Calculated properties

r²SCAN gives IrSi₆₄ (R3̄m, no. 166) a bulk modulus K of 97 GPa.
r2SCAN+rVV10 predicts that TlScO2 (R-3m) has a bulk modulus K of 117 GPa.
r²SCAN predicts that Mn₂C (P3̄1m, no. 162) has a bulk modulus K of 162 GPa.
r2SCAN+rVV10 gives nickel pyroarsenate (Ni₂As₂O₇) (P3̄, no. 147) a bulk modulus K of 118 GPa.
r2SCAN+U gives Ca₆CoCr₅O₂₄ (I4̄m2, no. 119) a bulk modulus K of 79 GPa.
r2SCAN+rVV10 predicts that tantalum tetratelluride (TaTe₄) (P4/mcc, no. 124) has a bulk modulus K of 42 GPa.
r²SCAN predicts that Ba2BiAlO6 (P-3m1) has a bulk modulus K of 131 GPa.
r2SCAN+U+rVV10 gives Cu₂Ti₅O₁₂ (P2₁/c, no. 14) a bulk modulus K of 209 GPa.
r²SCAN predicts that Ba₂Ac₂GeSe₂S (Pmma, no. 51) has a bulk modulus K of 48 GPa.
r2SCAN+U predicts that double perovskite Mn₂FeSbO₆ has a bulk modulus K of 186 GPa.
r2SCAN+rVV10 gives Cs₂SiTe₃ (C2/m, no. 12) a bulk modulus K of 12 GPa.
PBEsol predicts that La₂AgPd₅S₈ (Pmmm, no. 47) has a bulk modulus K of 106 GPa.